{"compound": "low-density amorphous structure of InGaZnO4 at 4.75 grams per cubic centimetre", "system": "O atom (bonded to 1 In and 2 Ga; 3.30 Å from the defect) at an O vacancy holding one H (charge +1; as H on metal; the missing O was bonded to 2 In and 1 Ga; nearest metals Ga at 1.8 Å, In at 2.3 Å, In at 2.7 Å, Zn at 3.2 Å and In at 3.5 Å)", "method": "HSE06 on r2SCAN geometries", "remark": "such values missed their lab check; a learned potential made the glass", "¹⁷O NMR quadrupolar coupling parameter C_Q [MHz]": 5.33}